First-principles data

Calculations on a surface O atom (bonded to 3 Hf, and to Mo of the adsorbate; 1.2 Å below the adsorbate-free surface's top heavy atom) beside the adsorbed product of the step MoO2Cl2 → MoO2Cl* + Cl* on bare monoclinic HfO2(-111) (coverage 0.76 per nm²) with r²SCAN+rVV10 (remark: the product may have lower forms) yield a smallest bond length d(O–Hf) of 2.11 Å, a largest bond length d(O–Hf) of 2.23 Å and a r(O_surf–Mo_ads) of 2.24 Å.